First-principles data

gaseous AlMe2(CH2tBu), name: dimethyl(neopentyl)aluminium by G0W0@ωB97X-D3(BJ)//ωB97X-D3(BJ) (remark: not checked against measurements) => BE of occupied level 14 (levels counted from the highest, degeneracies grouped) 25.6 eV
gaseous SiCpH3, name: (cyclopentadienyl)silane by G0W0@ωB97X-D3(BJ)//ωB97X-D3(BJ) (remark: not checked against measurements) => BE of occupied level 14 (levels counted from the highest, degeneracies grouped) 22.5 eV, BE of occupied level 15 (levels counted from the highest, degeneracies grouped) 22.6 eV, BE of occupied level 16 (levels counted from the highest, degeneracies grouped) 26.7 eV
gaseous GaMe2(NHtBu), name: (tert-butylamido)dimethylgallium by G0W0@ωB97X-D3(BJ)//ωB97X-D3(BJ) (remark: not checked against measurements) => BE of occupied level 14 (levels counted from the highest, degeneracies grouped) 18.2 eV, BE of occupied level 15 (levels counted from the highest, degeneracies grouped) 21.7 eV, BE of occupied level 16 (levels counted from the highest, degeneracies grouped) 22.2 eV, BE of occupied level 17 (levels counted from the highest, degeneracies grouped) 23.6 eV, BE of occupied level 18 (levels counted from the highest, degeneracies grouped) 25.2 eV, BE of occupied level 19 (levels counted from the highest, degeneracies grouped) 25.3 eV
gaseous Sn(SiCl3)Cl3, name: trichloro(trichlorosilyl)tin by G0W0@ωB97X-D3(BJ)//ωB97X-D3(BJ) (remark: not checked against measurements) => BE of occupied level 14 (levels counted from the highest, degeneracies grouped) 25.7 eV, BE of occupied level 15 (levels counted from the highest, degeneracies grouped) 26.1 eV, BE of occupied level 16 (levels counted from the highest, degeneracies grouped) 27.2 eV
gaseous GaMe2(iPr), name: isopropyldimethylgallium by G0W0@ωB97X-D3(BJ)//ωB97X-D3(BJ) (remark: not checked against measurements) => BE of occupied level 14 (levels counted from the highest, degeneracies grouped) 25.2 eV, BE of occupied level 15 (levels counted from the highest, degeneracies grouped) 25.2 eV
gaseous TeH(NEt2), name: (diethylamido)hydridotellurium by G0W0@ωB97X-D3(BJ)//ωB97X-D3(BJ) (remark: not checked against measurements) => BE of occupied level 14 (levels counted from the highest, degeneracies grouped) 23.0 eV, BE of occupied level 15 (levels counted from the highest, degeneracies grouped) 24.4 eV, BE of occupied level 16 (levels counted from the highest, degeneracies grouped) 27.7 eV
gaseous AlCl3(py), name: trichloro(pyridine)aluminium by G0W0@ωB97X-D3(BJ)//ωB97X-D3(BJ) (remark: not checked against measurements) => BE of occupied level 14 (levels counted from the highest, degeneracies grouped) 17.7 eV, BE of occupied level 15 (levels counted from the highest, degeneracies grouped) 19.4 eV, BE of occupied level 16 (levels counted from the highest, degeneracies grouped) 22.1 eV, BE of occupied level 17 (levels counted from the highest, degeneracies grouped) 24.0 eV, BE of occupied level 18 (levels counted from the highest, degeneracies grouped) 24.5 eV, BE of occupied level 19 (levels counted from the highest, degeneracies grouped) 25.8 eV
gaseous AlCl2(NSi2H6), name: dichloro(disilylamido)aluminium by G0W0@ωB97X-D3(BJ)//ωB97X-D3(BJ) (remark: not checked against measurements) => BE of occupied level 14 (levels counted from the highest, degeneracies grouped) 25.2 eV, BE of occupied level 15 (levels counted from the highest, degeneracies grouped) 25.4 eV, BE of occupied level 16 (levels counted from the highest, degeneracies grouped) 26.0 eV